1. gaseous SbCl3(PH3), name: trichloro(phosphine)antimony: binary-encounter-Bethe (BEB) theory on G0W0 levels//ωB97X-D3(BJ) (remark: not checked against measurements) total electron-impact ionization cross section at 10 eV 0.000502 Å², total electron-impact ionization cross section at 12 eV 0.684 Å², total electron-impact ionization cross section at 15 eV 3.60 Å², total electron-impact ionization cross section at 20 eV 8.79 Å², total electron-impact ionization cross section at 30 eV 15.3 Å², total electron-impact ionization cross section at 50 eV 19.7 Å²
2. AP-stacked heterobilayer of GaSe-structured InS over SnSe2 with the AbC BaaB stacking sequence, atomic planes listed from the bottom, A/B/C for anions, layers strained to share one in-plane unit cell: HSE06 on r²SCAN+rVV10 geometries (remark: not checked against measurements) VBM with respect to the top-side vacuum level (at 0.25 of the way from Γ to M) -6.616 eV, fraction of the VBM state localized on layer 1 from the bottom 100 %, fraction of the VBM state localized on layer 2 from the bottom 0.00 %, E_C(M) − E_vac,top -5.149 eV, share of the CBM partial charge density in layer 1 from the bottom 98 %, share of the CBM partial charge density in layer 2 from the bottom 2 %
3. the second intermediate in the aqueous cleavage of the Zr-O bond of Zr(OH)3-OZr(OH)3 (a cluster model of ZrO2) by H2O2 (keeping its O-O bond), 3 further explicit waters, etchant at 1 mol/L, a path on which the metal first binds the new group; at this point: with the bond whole and a new group other than water on the metal: ωB97M-V/SMD//B3LYP-D4 Wiberg index of the scissile Zr–O bond to the leaving group 0.46
4. CuPd (Pm-3m, no. 221), cleavage along the (110) plane, interlayer spacing 2.11 Å at the cut, mixed Cu/Pd termination on both faces: PBEsol on rescaled r²SCAN geometries (remark: not checked against measurements) relaxed work of separation W_sep in the 1×1 surface cell (both surfaces combined) 3.52 J m⁻², rigid W_sep (both faces together, unrelaxed) 3.52 J m⁻², rigid-block cohesive strength estimated at the separation of maximum traction in r2SCAN 25.8 GPa
5. monoclinic hafnium dioxide (P2_1/c, no. 14), magnesium-copper pair (Mg_Hf–Cu_i), charge 0, spin 1/2, about C1 symmetry, nucleus: O with 1 Cu at 1.95 Å and 3 Hf at 2.14 to 2.22 Å, 1.95 Å from the atom with the most spin: r²SCAN on HSE06 geometries e²qQ/h for ¹⁷O -3.23 MHz, ∫(ρ↑ − ρ↓) dV over the atom's Voronoi cell 0.095 electrons
6. α-cristobalite SiO2(101) with 4.9 NH2 per nm², etch step (*O)SiF3 + HCl(g) → *OH + SiClF3(g) (HCl breaking the last Si-O back bond; once the site has reacted with 2 HF), 1.63 nm² cell: r²SCAN+rVV10 (remark: not checked against measurements; a better way to the gas may need less; the surface is metastable, as it has a lower form) E_des of the gaseous product 0.48 eV
7. diffusion of the interstitial O along the Σ5 (210)[001] symmetric tilt grain boundary in L12 Al3Sc: r2SCAN meta-GGA (remark: not checked against measurements) segregation energy relative to the same defect in bulk Al3Sc (negative = favourable) -0.73 eV
8. (111)-oriented silicon in which every top surface atom carries one H atom, etch step (*Si)3Si(CH3) + HF(g) → (*Si)2SiF(CH3) + *SiH (HF breaking the Si-Si back bond), cell area 1.15 nm²: r²SCAN+rVV10 (remark: not checked against measurements) reactant adsorption energy (negative if bound) -0.17 eV, reaction energy from separated reactants to product -0.21 eV
9. amorphous Ga2O3 (a-Ga2O3), mean spectrum of 64 random O atoms, free of defects, 1 eV spectral broadening, measured ZnO peak used as the energy calibration standard: r²SCAN with half a core hole (remark: such values missed their lab check; a learned potential made the glass) O K-edge onset energy (σ = 0.25 Mb) 532.87 eV, center of gravity of the O K-edge absorption from 528 to 548 eV 539.43 eV, energy of the 1st of 2 peaks in the oxygen K-edge X-ray absorption spectrum 535.1 eV, photon energy of O K-edge absorption peak 2 of 2 538.6 eV
10. monoclinic zirconium oxide (P2_1/c, no. 14), strontium-tantalum pair (Sr_Zr–Ta_Zr), charge -2, spin 1/2, about C1 symmetry, nucleus: Zr with 7 O at 2.06 to 2.27 Å, 3.42 Å from the atom with the most spin: r²SCAN on HSE06 geometries (remark: not checked against measurements) e²qQ/h (⁹¹Zr) -23.0 MHz
11. Ru(0001), with a quarter layer of O in hcp hollows (2×2), band of the C-H stretch of CH3 bonded to three Ru (the higher in wavenumber of 2 such; one mode per cell) at the reacting site after the step AlMe3 → AlMe2* + Me*, 1.0 nm² cell: r²SCAN+rVV10 (remark: such values missed their lab check in r2SCAN+rVV10; the product may have lower forms) harmonic vibrational frequency 3006 cm⁻¹, ν_anh (Morse estimate) 2873 cm⁻¹, harmonic frequency with H replaced by D 2184 cm⁻¹
12. Zn2SnO4 (P4122) with 25% of the Sn sites occupied by W (3.1×10²¹ cm⁻³), neutral dopants in a periodic supercell, undoped r2SCAN lattice parameters, without SOC: HSE06 on r²SCAN geometries (remark: not checked against measurements) magnetic moment per impurity atom 2 Bohr magnetons, W local moment 1.57 Bohr magnetons, magnetic moment on the neighbours of W 0.06 Bohr magnetons